Calculated properties

compound  case  theory  remark  result
S substituting for Cu at the metastable form of the coincidence interface of Al-terminated θ-CuAl2(001) with N-terminated WC-type TaN(0001)  area per solute 1.08 nm², supercell with 3:15 surface cells, rotation angle 15°, in-plane strains in TaN of 0.1% and -3.7%  r2SCAN  not checked against measurements; an idealized interface, with no sites tried inside the TaN; the clean interface may be only metastable; a lower structure may exist; the fracture surfaces are metastable; a lower, rearranged form isn't counted; the conductor would break within itself first  free-surface segregation energy from a substitutional site in bulk CuAl2 (negative if bound) (solute on the CuAl2 fracture surface) -2.68 eV
Al substituting for Cu at the coincidence interface of Al-terminated θ-CuAl2(001) with Ti(0001)  interfacial area of 1.08 nm² per antisite, 3:15 surface-cell matching, rotated 15°, strains of 0.1% and -3.6% applied to Ti  r2SCAN  not checked against measurements; an idealized interface, with no sites tried inside the Ti; the partner has distorted; the host has moments that may be an artifact; the interface was relaxed in a higher electronic state; the conductor would break within itself first  free-surface segregation energy from a substitutional site in bulk CuAl2 (negative if bound) (antisite atom on the Ti fracture surface) -0.33 eV